DFT results

* AlBN2 (Cm, monoclinic), under 8 GPa pressure: rev-vdW-DF2 length of lattice vector a 12.70 angstrom, unit-cell parameter b 2.684 angstrom, length of lattice vector c 7.475 angstrom, mass density 2.949 g/cc, avg. NN distance r_NN 1.563 angstrom, minimum first-shell coordination distance d_min of B 1.446 angstrom
* Cu3Ga (Pm-3m, cubic), cell parameters taken from Ni3Ga: DFT-PBEsol electronic DOS in a window of about ±0.2 eV centered on the Fermi energy 0.270 states/eV per atom, mean Fermi velocity ⟨v_F⟩ 11.31 10⁵ m/s
* tetragonal SrHfO3 (I4/mcm), -0.75% biaxial strain in the (001) plane: MACE-MPA-0+D3(BJ) (machine-learned potential) energy difference ΔE with respect to the unstrained lattice 1.454 meV/atom, mean biaxial stress (tension positive) -2.297 GPa
* PtNiGeSi (Pm), -2.4% biaxial strain in the (001) plane: DFT-PBE length of lattice vector a 5.345 angstrom, unit-cell parameter b 3.469 angstrom, length of lattice vector c 6.162 angstrom, mass density 10.30 g/cc, avg. NN distance r_NN 2.375 angstrom, minimum first-shell coordination distance d_min of Pt 2.438 angstrom
* AlNO4 (I-4, tetragonal): DFT (LDA) ΔH_f -1.39 eV atom⁻¹
* PtPd2NiSi4 (Pm), +1% biaxial strain in the (001) plane: DFT (LDA) electronic DOS in a window of about ±0.2 eV centered on the Fermi energy 0.257 states/eV per atom, energy difference ΔE with respect to the unstrained lattice 1.843 meV/atom, mean biaxial stress (tension positive) 2.567 GPa
* O4SiSn (Pc, monoclinic), +1.5% isotropic strain within the (001) plane: DFT-r2SCAN (remark: doubtful) hole effective mass (harmonic mean over directions) 5.304 mₑ
* Al4W (Cm, monoclinic), under uniaxial strain of +1% in the [001] direction, other dimensions fixed: DFT-PBE (remark: doubtful) electronic DOS in a window of about ±0.4 eV centered on the Fermi energy 0.279 states/eV per atom
* C4Ta3V (Pm-3m, cubic), cell parameters taken from Hf3VC4: DFT-PBEsol (remark: doubtful) elastic stiffness constant C11 518.6 GPa, highest spin magnetic moment among all atomic sites 0.240 Bohr magnetons, Voigt-Reuss-Hill Poisson ratio ν_VRH 0.178, v_L (polycrystal) 6.404 km s⁻¹
* Ba2O6TiZr (Fm-3m, cubic), +0.8% isotropic strain within the (110) plane: DFT-HSE06 theoretical min. direct gap 3.831 eV
* FeTi (Pm-3m, cubic): PET-OMat-S (machine-learned potential) v_L (polycrystal) 6.791 km s⁻¹, isotropic aggregate V_S 3.745 km s⁻¹, elastic-constant Debye temperature T_D 530.0 K; vs experiment: Debye temperature = 529 K (CsCl type, Mossbauer lattice temperature from 78-295 K slope, bare Fe atom mass assumed, 57Fe Mossbauer recoil-free fraction)
* PdNiSi2 (P21/m), -0.5% biaxial strain in the (001) plane: PET-OMAD-S (machine-learned potential) volume per atom 13.2 A^3/atom